Mg₀.₆₃₃Zn₀.₃₆₇SiAs₂ (I-42d, tetragonal), chemically disordered alloy by hybrid DFT (HSE06) -> calculated band gap with spin-orbit coupling 1.77 eV, calculated gap bowing -0.09 eV